{"compound": "BaLiBSe3", "space_group": "C2/m", "system": "pressurized to 6 GPa", "method": "DD-RSH-CAM", "calculated minimum direct band gap [eV]": 2.492}